Calculated properties

Q: What does r2SCAN give for Cs$_2$Cu(SeO$_4$)$_2$·4H$_2$O (P2$_1$/c)?
A: The magnetic polarization J is 0.035 T.

Task: estimate the r²SCAN+rVV10 result for Tl$_2$CeNp$_2$Se$_6$ (thallium cerium neptunium selenide) (C2/m).
Answer: magnetic polarization J 0.26 T